{"compound": "FeGaSn", "space_group": "F-43m", "method": "r2SCAN meta-GGA", "remark": "not the ground state; doubtful; without LO-TO splitting", "highest-frequency Γ mode without LO–TO splitting [1/cm]": 206}